Simulation summary

When the ZnCd₂S₂Te (112̄0) surface (No. 156) (d_slab = 10.4 Å) is calculated with PBEsol+D3(BJ), the CBM depth below vacuum is 4.23 eV.

We ran HISS on the ordered In₀.₅Ga₀.₅S (010) surface (No. 11) (d_slab = 11.0 Å) and found that its CBM depth below vacuum is 3.44 eV.

We ran optB86b-vdW on the Al₂GaAs₃ (100) surface (No. 31) (d_slab = 8.0 Å) and found that its CBM depth below vacuum is 4.25 eV.

When the InCa₃N₃ (001) surface (No. 63) (d_slab = 5.0 Å) is calculated with hybrid DFT (HSE06), the CBM depth below vacuum is 2.68 eV.

When the MnBaP₂S₈ (112̄0) surface (No. 147) (d_slab = 8.7 Å) is calculated with HSEsol, the CBM depth below vacuum is 5.89 eV.

We ran hybrid DFT (HSE06) on a (010)-oriented slab of ZnBaP (~12 Å thick, indexed on the ordered crystal's axes, outermost Zn replaced by Cd) and found that its CBM depth below vacuum is 2.53 eV.

We ran hybrid DFT (HSE06) on the ordered In₀.₆Al₀.₄P₀.₆Sb₀.₄ (112̄0) surface (No. 160) (d_slab = 4.2 Å) and found that its CBM depth below vacuum is 3.49 eV.

When the Be₂SrN₂ (100) surface (No. 140) (d_slab = 5.6 Å) is calculated with HSE12, the CBM depth below vacuum is 2.31 eV.